r2SCAN+rVV10//rev-vdW-DF2 gives the reaction CH3CHC(O)CHC* → CH2CHC(O)CHC* + H* on Ru(0001) (remark: the same calculation in rev-vdW-DF2 missed its lab check) a forward activation barrier from the adsorbed reactant of 0.39 eV.

optB88-vdW//rev-vdW-DF2 predicts that the surface reaction NHNH_ads → NHN_ads + H_ads on single-crystal Mo(111) (remark: the same calculation in rev-vdW-DF2 missed its lab check) has a forward activation barrier from the adsorbed reactant of 0.76 eV and a transition-state energy referenced to the vapor-phase reactant of -2.24 eV.